Computed values

Compound, Space group, Theory, Bulk modulus [GPa], experiment
rhombohedral Cd2AlCr3S8, "R-3m, rhombohedral", PET-OMat-S (machine-learned potential), 80, -
monoclinic Sc2Nb2AlGa3Sb4, "Cm, monoclinic", MACE-MPA-0 (machine-learned potential), 87, -
fcc platinum, -, r2SCAN+D3(BJ), 287, "bulk modulus 278.3 GPa (298 K, isothermal)"
tetragonal Si2GeC, "P-4m2, tetragonal", GFN1-xTB (tight binding), 125, -
cubic Hf4CN3, "Pm-3m, cubic", DFT-LDA, 300, -
monoclinic InBAl8As6Sb4, "Pm, monoclinic", PET-OMAD-S (machine-learned potential), 59, -
cubic Li4BrCl3, "Pm-3m, cubic", DFT-LDA, 38, -
monoclinic Ge3Sn3N8, "C2, monoclinic", DFT (PBEsol), 112, -
Pb4SeS3, Pm-3m, r2SCAN meta-GGA, 56, -
Pb5S4Te, R-3m, PET-OMat-S (machine-learned potential), 47, -
ThCr2B6, Immm, DFT (PBEsol), 260, -
monoclinic W3Mo2N5, "Cm, monoclinic", PET-OMAD-S (machine-learned potential), 346, -
hexagonal Pd4ZrSi, "P-6, hexagonal", PET-OMAD-S (machine-learned potential), 174, -
tetragonal YScN2, "P4/nmm, tetragonal", DFT (PBE), 170, -
Cd8Zn3HgS2Se10, P1, PET-OMat-S+D3(BJ) (machine-learned potential), 53, -
Cu2NiSn, Pmn21, MACE-MPA-0 (machine-learned potential), 126, -